Computed values

formula, symmetry, system, functional, remark, result, expt.
A15 AuNb3, -, -, DFT (PBE), -, density of states within about 0.4 eV of the Fermi level 1.157 states/eV per atom, -
SnPtSe2S2, -, sheet, DFT-LDA, doubtful: it includes the strain energy of another functional's geometry, formation energy -0.41 eV/atom, -
SnGeSeTe, R3m, "(11-20) surface, 8.5 Å film", optB88-vdW, -, ionization potential 5.03 eV, -
orthorhombic BaF2, Pnma, "(001) surface, 8.0 Å film", PET-OMAD-S (machine-learned potential), -, surface energy 0.43 J/m2, BaF2 (Fm-3m): surface energy 0.28 J/m² (experimental)